Q: What does r2SCAN give for TiRu7O16 (titanium ruthenium oxide) (Immm)?
A: The max. phononic bandgap width is 16 cm⁻¹.

Q: What does r2SCAN give for ZnScInF6 (zinc scandium indium fluoride) (P312)?
A: The max. phononic bandgap width is 11 cm⁻¹.